DFT results

| Formula | Case | Theory | Remark | Result |
|---|---|---|---|---|
| HfO2 (polar orthorhombic, No. 29) doped with Ta on 12.5% of cation sites and N on 6.25% of anion sites | stress-free, one quasi-random Hf28Ta4O60N4 cell, uniform polarization reversal through the tetragonal structure | HSE06 on r2SCAN+rVV10 geometries | not checked against measurements; the tetragonal structure is distorted | energy barrier to polarisation reversal, ΔE_b 71.7 meV per formula unit |
| HfO2 in the polar orthorhombic phase (space group Pca2_1, No. 29) with uncompensated V_O on 1.56% of O sites | (001) film at -2% biaxial strain, Hf32O63 cell, uniform polarization reversal with oxygen crossing the cation planes, through Pbcm | DFT (r2SCAN) | not checked against measurements | energy barrier to polarisation reversal, ΔE_b 150.8 meV per formula unit; ΔE between final and initial polarization states, E_final − E_initial, with dopants kept on their original sites 0.0 meV per formula unit; ½ΔP on switching, c-axis component 67.5 μC/cm² |
| polar Pca2₁ HfO2 containing Sr on 3.12% of cation sites together with compensating O-site vacancies on 1.56% of O sites | (111) film at 0% biaxial strain, one quasi-random Hf31SrO63 cell, uniform polarization reversal through the tetragonal structure | DFT (r2SCAN) | not checked against measurements; the tetragonal structure is distorted | energy barrier to polarisation reversal, ΔE_b 66.8 meV per formula unit; ΔE between final and initial polarization states, E_final − E_initial, with dopants kept on their original sites 28.9 meV per formula unit; ½ΔP on switching, c-axis component 47.6 μC/cm² |
| wurtzite Al0.67Sc0.33N with Mg on 6.25% of the cation sites and compensating vacancies on 2.08% of the N sites | stress-free, one quasi-random Al29Sc16Mg3N47 cell, lowest unconstrained path found for polarization reversal in 48 formula units | DFT (r2SCAN) | not checked against measurements | energy barrier to polarisation reversal, ΔE_b 70.0 meV per formula unit |
| wurtzite GaN with 4.17% Mg and 2.08% Nb on the cation sublattice | stress-free, one quasi-random Ga45Mg2NbN48 cell, uniform polarization reversal through the layered hexagonal structure | DFT (LDA) | not checked against measurements | energy barrier to polarisation reversal, ΔE_b 425.3 meV per formula unit; ΔE between final and initial polarization states, E_final − E_initial, with dopants kept on their original sites 0.5 meV per formula unit; ½ΔP on switching, c-axis component 134.8 μC/cm² |
| polar orthorhombic (Pca21) Hf0.5Zr0.5O2 | (111) film at -3% biaxial strain, one quasi-random Hf16Zr16O64 cell, uniform polarization reversal with the polar and spacer layers swapping roles | DFT (r2SCAN) | not checked against measurements | energy barrier to polarisation reversal, ΔE_b 26.7 meV per formula unit; ½ΔP on switching, c-axis component 57.3 μC/cm² |
| polar orthorhombic (Pca21) ZrO2 with La on 3.12% of the cation sites and Ta on 3.12% of the cation sites | stress-free, one quasi-random Zr30LaTaO64 cell, uniform polarization reversal with oxygen crossing the cation planes, through Pbcm | HSE06 on r2SCAN+rVV10 geometries | not checked against measurements | energy barrier to polarisation reversal, ΔE_b 159.4 meV per formula unit |
| polar orthorhombic (Pca21) ZrO2 with Si on 3.12% of the cation sites | stress-free, one quasi-random Zr31SiO64 cell, uniform polarization reversal with oxygen crossing the cation planes, through Pbcm | DFT-PBEsol | not checked against measurements | energy barrier to polarisation reversal, ΔE_b 148.4 meV per formula unit; ΔE between final and initial polarization states, E_final − E_initial, with dopants kept on their original sites 0.1 meV per formula unit; ½ΔP on switching, c-axis component 71.9 μC/cm² |
| polar orthorhombic (Pca21) HfO2 with Ce on 6.25% of the cation sites | (111) film at +3% biaxial strain, one quasi-random Hf30Ce2O64 cell, uniform polarization reversal with oxygen crossing the cation planes, through Pbcm | r2SCAN+rVV10 | not checked against measurements | energy barrier to polarisation reversal, ΔE_b 183.3 meV per formula unit; ΔE between final and initial polarization states, E_final − E_initial, with dopants kept on their original sites -9.5 meV per formula unit; ½ΔP on switching, c-axis component 76.3 μC/cm²; spontaneous polarization in the film thickness direction 43.0 μC/cm² |
| La,Gd-codoped polar orthorhombic (Pca2_1) HfO2 with La on 6.25% and Gd on 6.25% of the cation sites and compensating vacancies on 3.12% of the O sites | stress-free, one quasi-random Hf28La2Gd2O62 cell, lowest unconstrained path found for polarization reversal in 32 formula units | DFT-PBEsol | not checked against measurements | energy barrier to polarisation reversal, ΔE_b 14.0 meV per formula unit |
| wurtzite AlN with B on 16.7% of the cation sites | (0001) film at +2% biaxial strain, one quasi-random Al40B8N48 cell, lowest unconstrained path found for polarization reversal in 48 formula units | DFT (r2SCAN) | not checked against measurements | energy barrier to polarisation reversal, ΔE_b 72.6 meV per formula unit |
| titanium-doped HfO2 in the polar Pca2_1 phase, Ti on 6.25% of cation sites | (001) film at -3% biaxial strain, one quasi-random Hf30Ti2O64 cell, lowest unconstrained path found for polarization reversal in 32 formula units | DFT (r2SCAN) | not checked against measurements; the path passes a structure below both polar states | energy barrier to polarisation reversal, ΔE_b 27.4 meV per formula unit |
| polar Pca2₁ Hf0.5Zr0.5O2 containing Al on 6.25% of cation sites together with compensating O-site vacancies on 1.56% of O sites | (001) film at -3% biaxial strain, one quasi-random Hf15Zr15Al2O63 cell, uniform polarization reversal with the polar and spacer layers swapping roles | r2SCAN+rVV10 | not checked against measurements | energy barrier to polarisation reversal, ΔE_b 54.4 meV per formula unit; ΔE between final and initial polarization states, E_final − E_initial, with dopants kept on their original sites 36.5 meV per formula unit; ½ΔP on switching, c-axis component 52.7 μC/cm² |
| tin-doped HfO2 in the polar Pca2_1 phase, Sn on 12.5% of cation sites | stress-free, one quasi-random Hf28Sn4O64 cell, uniform polarization reversal with the polar and spacer layers swapping roles | DFT (LDA) | not checked against measurements | energy barrier to polarisation reversal, ΔE_b 88.5 meV per formula unit; ΔE between final and initial polarization states, E_final − E_initial, with dopants kept on their original sites 1.1 meV per formula unit; ½ΔP on switching, c-axis component 53.9 μC/cm² |
| wurtzite GaN with La on 16.7% of the cation sites | (0001) film at -2% biaxial strain, one quasi-random Ga40La8N48 cell, lowest unconstrained path found for polarization reversal in 48 formula units | DFT-PBEsol | not checked against measurements | energy barrier to polarisation reversal, ΔE_b 66.6 meV per formula unit |
| polar orthorhombic (Pca21) HfO2 with Mo on 6.25% of the cation sites and compensating vacancies on 3.12% of the cation sites | stress-free, one quasi-random Hf29Mo2O64 cell, uniform polarization reversal through the tetragonal structure | DFT (r2SCAN) | not checked against measurements; the tetragonal structure is distorted | energy barrier to polarisation reversal, ΔE_b 55.5 meV per formula unit; ΔE between final and initial polarization states, E_final − E_initial, with dopants kept on their original sites 5.2 meV per formula unit; ½ΔP on switching, c-axis component 50.9 μC/cm² |
| wurtzite AlN with 16.7% B on the cation sublattice | stress-free, one quasi-random Al40B8N48 cell, uniform polarization reversal through the layered hexagonal structure | HSE06 on r2SCAN+rVV10 geometries | not checked against measurements | energy barrier to polarisation reversal, ΔE_b 301.6 meV per formula unit |
| polar Pca2₁ ZrO2 containing Mn on 3.12% of cation sites together with compensating O-site vacancies on 1.56% of O sites | stress-free, one quasi-random Zr31MnO63 cell, uniform polarization reversal through the tetragonal structure | HSE06 on r2SCAN+rVV10 geometries | not checked against measurements | energy barrier to polarisation reversal, ΔE_b 31.2 meV per formula unit |
| wurtzite-structure AlN alloyed with Sc at 33.3% cation-site occupancy, Sc atoms filling entire columns along c | stress-free, Al32Sc16N48 cell, uniform polarization reversal through the layered hexagonal structure | r2SCAN+rVV10 | not checked against measurements | energy barrier to polarisation reversal, ΔE_b 108.5 meV per formula unit; ΔE between final and initial polarization states, E_final − E_initial, with dopants kept on their original sites 0.0 meV per formula unit |
| wurtzite AlN with 16.7% In on the cation sublattice | (0001) film at +1% biaxial strain, one quasi-random Al40In8N48 cell, uniform polarization reversal through the layered hexagonal structure | HSE06 on r2SCAN+rVV10 geometries | not checked against measurements | energy barrier to polarisation reversal, ΔE_b 432.5 meV per formula unit |
| wurtzite AlN with La on 8.33% of the cation sites | (0001) film at 0% biaxial strain, one quasi-random Al44La4N48 cell, lowest unconstrained path found for polarization reversal in 48 formula units | DFT-PBEsol | not checked against measurements | energy barrier to polarisation reversal, ΔE_b 60.0 meV per formula unit |
| wurtzite AlN with 33.3% In on the cation sublattice | (0001) film at -1% biaxial strain, one quasi-random Al32In16N48 cell, lowest unconstrained path found for polarization reversal in 48 formula units | DFT-PBEsol | not checked against measurements | energy barrier to polarisation reversal, ΔE_b 96.1 meV per formula unit |
| wurtzite ZnO with Mg on 16.7% of the cation sites | (0001) film at -2% biaxial strain, one quasi-random Zn40Mg8O48 cell, uniform polarization reversal through the layered hexagonal structure | DFT (LDA) | not checked against measurements | energy barrier to polarisation reversal, ΔE_b 346.2 meV per formula unit; ΔE between final and initial polarization states, E_final − E_initial, with dopants kept on their original sites -0.1 meV per formula unit |
| wurtzite Al0.67Sc0.33N with 8.33% In on the cation sublattice | stress-free, one quasi-random Al28Sc16In4N48 cell, uniform polarization reversal through the layered hexagonal structure | r2SCAN+rVV10 | not checked against measurements | energy barrier to polarisation reversal, ΔE_b 102.3 meV per formula unit; ΔE between final and initial polarization states, E_final − E_initial, with dopants kept on their original sites 3.9 meV per formula unit; ½ΔP on switching, c-axis component 110.3 μC/cm² |
| polar Pca2₁ Hf0.5Zr0.5O2 containing Er on 6.25% of cation sites together with compensating O-site vacancies on 1.56% of O sites | stress-free, one quasi-random Hf15Zr15Er2O63 cell, lowest unconstrained path found for polarization reversal in 32 formula units | HSE06 on r2SCAN+rVV10 geometries | not checked against measurements | energy barrier to polarisation reversal, ΔE_b 39.4 meV per formula unit |
| Al,Si-codoped polar orthorhombic (Pca2_1) Hf0.5Zr0.5O2 with Al on 6.25% and Si on 3.12% of the cation sites and compensating vacancies on 1.56% of the O sites | stress-free, one quasi-random Zr15Hf14Al2SiO63 cell, lowest unconstrained path found for polarization reversal in 32 formula units | HSE06 on r2SCAN+rVV10 geometries | not checked against measurements; the polar phase is strongly distorted | energy barrier to polarisation reversal, ΔE_b 16.5 meV per formula unit |
| silicon-doped Hf0.5Zr0.5O2 in the polar Pca2_1 phase, Si on 6.25% of cation sites | (111) film at 0% biaxial strain, one quasi-random Hf15Zr15Si2O64 cell, lowest unconstrained path found for polarization reversal in 32 formula units | r2SCAN+rVV10 | not checked against measurements; may be too low | energy barrier to polarisation reversal, ΔE_b 4.2 meV per formula unit |
| wurtzite GaN with 16.7% Mg and 16.7% Si on the cation sublattice | stress-free, one quasi-random Ga32Mg8Si8N48 cell, uniform polarization reversal through the layered hexagonal structure | DFT (r2SCAN) | not checked against measurements | energy barrier to polarisation reversal, ΔE_b 432.9 meV per formula unit; ΔE between final and initial polarization states, E_final − E_initial, with dopants kept on their original sites 2.9 meV per formula unit; ½ΔP on switching, c-axis component 133.9 μC/cm² |
| polar orthorhombic (Pca21) HfO2 with N on 3.12% of the anion sites and compensating vacancies on 1.56% of the O sites | stress-free, Hf32O61N2 cell, uniform polarization reversal with oxygen crossing the cation planes, through Pbcm | DFT (LDA) | not checked against measurements | energy barrier to polarisation reversal, ΔE_b 176.5 meV per formula unit; ΔE between final and initial polarization states, E_final − E_initial, with dopants kept on their original sites 20.8 meV per formula unit; ½ΔP on switching, c-axis component 67.2 μC/cm² |
| polar Pca2₁ ZrO2 containing Y on 6.25% of cation sites together with compensating O-site vacancies on 1.56% of O sites | (111) film at +2% biaxial strain, one quasi-random Zr30Y2O63 cell, uniform polarization reversal with oxygen crossing the cation planes, through Pbcm | HSE06 on r2SCAN+rVV10 geometries | not checked against measurements | energy barrier to polarisation reversal, ΔE_b 176.9 meV per formula unit |
| polar orthorhombic Hf0.5Zr0.5O2 (space group Pca2_1) with 6.25% of the cations replaced by Sc and 6.25% by Ta | stress-free, one quasi-random Hf14Zr14Sc2Ta2O64 cell, uniform polarization reversal through the tetragonal structure | DFT (LDA) | not checked against measurements | energy barrier to polarisation reversal, ΔE_b 59.2 meV per formula unit; ΔE between final and initial polarization states, E_final − E_initial, with dopants kept on their original sites -1.2 meV per formula unit; ½ΔP on switching, c-axis component 57.1 μC/cm² |
| carbon-doped Hf0.5Zr0.5O2 in the polar Pca2_1 phase, C on 6.25% of cation sites | stress-free, one quasi-random Hf15Zr15C2O64 cell, uniform polarization reversal through the tetragonal structure | HSE06 on r2SCAN+rVV10 geometries | not checked against measurements; the tetragonal structure is distorted | energy barrier to polarisation reversal, ΔE_b 123.8 meV per formula unit |